First-principles data

Crystal; System; Method; Remark; Reaction energy for chemisorption from the gas, with reaction at the surface (negative = exothermic) [eV]
SiH2Cl2 adsorbed on GaN(10-10) with one OH on each top Ga and one H on each top N; coverage 1.01 per nm², reacted: split into SiOH3Cl (with OH from the surface, unbound) and Cl (on Ga), 1 Si-Cl bond opened; ωB97M-V//r2SCAN+rVV10; "not checked against measurements; other products may be lower"; -1.51
NO/Si(110):H, with each top-layer Si bonded to a single H; coverage 0.80 per nm², reacted: its N on 2 Si, inserted into a surface bond, and in the surface 1 Si-Si bond opened; RPBE-D3//r2SCAN+rVV10; "not checked against measurements; other products may be lower"; -0.42
HNMe2 adsorbed on chlorinated α-Al2O3(0001), with 5.1 terminal Cl and 5.1 bridging OH per nm²; coverage 0.73 per nm², reacted: C2H8N (with H from the surface, unbound); rev-vdW-DF2//r2SCAN+rVV10; "not checked against measurements; other products may be lower"; -2.03
SiH2I2 on hydroxylated β-Ga2O3(010) (5.8 terminal and 5.8 bridging OH per nm²); coverage 0.73 per nm², reacted: split into SiH2I (on O) and I (on Ga), 1 I-Si bond opened; HSE06-D3//r2SCAN+rVV10; "not checked against measurements; other products may be lower"; -2.21
ZrCp(NMe2)3 adsorbed on α-cristobalite SiO2(101) with 4.9 F per nm²; coverage 0.61 per nm², reacted: split into ZrC9H17N2F (with F from the surface, unbound) and C2H6N (on Si), 1 Zr-N bond opened; RPBE-D3//r2SCAN+rVV10; "not checked against measurements; other products may be lower"; -1.29
MoCl5 adsorbed on the hydroxylated monoclinic HfO2 (001) surface (7.6 bridging OH/nm²); coverage 0.95 per nm², reacted: split into MoCl4 (on Hf and O) and Cl (on Hf), 1 Mo-Cl bond opened; ωB97M-V//r2SCAN+rVV10; "not checked against measurements; other products may be lower"; -2.74